potassium tetrafluoroargentate(II) (P2<sub>1</sub>/c); HSE; theoretical least direct gap: 2.77 eV; theoretical band gap with spin-orbit coupling: 2.37 eV